DFT results

Cu2AgCl4 (P-42m, no. 111), at 1 GPa; DFT-PBEsol; calculated E_gap 0.00 eV
AlIn2P2As (Cm, no. 8), on the lattice of In2GaP2As; DFT-HSE06; calculated E_gap 1.68 eV
Al5InAs5Sb (Cm, no. 8), +1.6% uniaxial strain along [010]; MS1; calculated E_gap 1.49 eV
FeCo5Al4 (P4/mmm), at 10 GPa; PBEsol+DMFT; calculated E_gap 0.00 eV
Nb5Mo (Cmmm); DFT-HSE06; calculated E_gap 0.00 eV
SrHOF (P63mc), +4.5% shear strain between [1-100] and [11-20]; revM06; calculated E_gap 8.05 eV
SnCr2MnSe6 (R3, no. 146), on the lattice of MnCr2GeSe6; TM; calculated E_gap 0.00 eV
Mn4Hg3S3Te4 (R3m, no. 160); DFT-r2SCAN; calculated E_gap 0.00 eV
AlGaMg6 (P4/mmm, no. 123); HSEsol; calculated E_gap 0.00 eV
C52H32N6 (P-1, no. 2), at 1.5 GPa; DD-RSH-CAM; calculated E_gap 3.50 eV
Mn2Hf2N (Cmmm, no. 65), on the lattice of Hf2Ti2N; DFT-HSE06; calculated E_gap 0.00 eV
tetragonal ReCaBa2O6; DFT-HSE06; calculated E_gap 0.00 eV
Mn2VZrHf2Si4 (Cm, no. 8), +2.4% uniaxial strain along [010]; DFT-HSE06; calculated E_gap 0.00 eV
VNiSi (Pnma); AM05; calculated E_gap 0.00 eV
TiZrHf2Si4 (Pm, no. 6), -4.5% uniaxial strain along [100], other dimensions held; BLYP; calculated E_gap 0.00 eV
TiZrCa2N4 (P4mm, no. 99); DFT (LDA); calculated E_gap 0.91 eV